First-principles data

We ran DLPNO-CCSD(T)/CBS//B3LYP-D4 plus ωB97M-V/SMD solvation on the aq. reaction producing CH₃COOH + Si(OGeH₃)(OSiH₃)₃ from CH₃C(O)OOH + Si(GeH₃)(OSiH₃)₃ (1 molar in pure water, molecules treated as undissociated, explicit solvent omitted) (remark: checked against only a few measurements) and found that its ΔG_rxn at 25 °C is -481.5 kJ/mol. When the aq. reaction producing SiH₃(NH₂) + SiF₃(NH₂) from SiF₃(NHSiH₃) + NH₃ (1 molar in pure water, molecules treated as undissociated, explicit solvent omitted) is calculated with ωB97M-V/C-PCM//B3LYP-D4 (remark: checked against only a few measurements), the ΔG_rxn at 25 °C is 1.6 kJ/mol. We ran ωB97M-V/C-PCM//B3LYP-D4 on the aqueous reaction HBr + Ga(OH)2(SbH2)(H2O) → GaBr(OH)2(H2O) + SbH3 (undissociated molecules at 1 mol/L in pure water, no explicit solvent) (remark: checked against only a few measurements) and found that its ΔG_rxn at 25 °C is -70.1 kJ/mol. When the aq. reaction producing Si(OH)(NH₂)(OSiH₃)₂ + SiH₃(OH) from NH₃ + Si(OH)(OSiH₃)₃ (1 molar in pure water, molecules treated as undissociated, explicit solvent omitted) is calculated with DLPNO-CCSD(T)/CBS//B3LYP-D4 plus ωB97M-V/SMD solvation (remark: checked against only a few measurements), the ΔG_rxn at 25 °C is 52.3 kJ/mol. When the aqueous reaction Si(CH3)3(OSi(CH3)2(OSi(CH3)3)) + H2O → Si(OH)(CH3)3 + Si(CH3)3(OSi(OH)(CH3)2) (1 molar in pure water, molecules treated as undissociated, explicit solvent omitted) is calculated with ωB97M-V/C-PCM//B3LYP-D4 (remark: checked against only a few measurements), the ΔG_rxn at 25 °C is 3.9 kJ/mol. When the aqueous reaction HF + GeH2(SiH3)2 → GeHF(SiH3)2 + H2 (undissociated molecules at 1 mol/L in pure water, no explicit solvent) is calculated with ωB97M-V/SMD//B3LYP-D4 (remark: checked against only a few measurements; the continuum hydrates HF too weakly), the ΔG_rxn at 25 °C is -20.9 kJ/mol and the change in electronic energy on reaction is -15.8 kJ/mol. We ran LC-ωPBE-D3(BJ)/SMD//B3LYP-D4 on the aqueous reaction H2O2 + Sc(OH)2(NHSc(OH)2(H2O))(H2O) → Sc(OH)2(OOH)(H2O) + Sc(OH)2(NH2)(H2O) (undissociated molecules at 1 mol/L in pure water, no explicit solvent) (remark: checked against only a few measurements) and found that its ΔG_rxn at 25 °C is -54.5 kJ/mol. We ran LC-ωPBE-D3(BJ)/SMD//B3LYP-D4 on the reaction H₂O + Si(OH)₃(OGe(OH)₃) → Si(OH)₄ + Ge(OH)₄ in aqueous solution (1 molar in pure water, molecules treated as undissociated, explicit solvent omitted) (remark: checked against only a few measurements) and found that its ΔG_rxn at 25 °C is -3.3 kJ/mol.